Computed values

Crystal; Symmetry; Case; observed; Functional; Result
manganese silver oxide Mn₆Ag₃O₁₃; C2/m; -; -; PBE+U; volume 12 Å^3/atom
SnSi7; Pm; -0.75% biaxial strain in the (100) plane; -; HSE03; calculated lowest direct bandgap 0.478 eV
VSbO₂Se₂; Cmmm; -; -; PBEsol; E_form -1.0 eV atom⁻¹
ordered ScIn₀.₅Ga₀.₅O₃; P3̄m1; -; -; PBEsol; volume 12 Å^3/atom
AsSbSTe₂; R3m; at 4 GPa; -; LDA; lowest optical phonon frequency at Γ (imaginary shown as negative) 64.61 cm^-1
Pd-Ni compound PdNi₃; C2/m; +0.8% uniaxial strain along [001]; -; PBE; "longest Pd bond length in the first coordination shell 2.717 Å; mean transverse strain ε_trans -0.301 %"
cadmium manganese sulfide CdMnS₂; C2/m; +2% biaxial strain in the (001) plane; unstrained Mn0.5Cd0.5S (alloy): optical gap = 2.24 eV (powder, direct-gap plot, (αhν)^2, diffuse reflectance Tauc plot); LDA; calculated E_gap 0.5 eV
ordered Na₀.₅Li₀.₅NbO₃; R32; -; -; SevenNet-0 (machine-learned potential); lowest optical phonon frequency at Γ (imaginary shown as negative) -200.2 cm^-1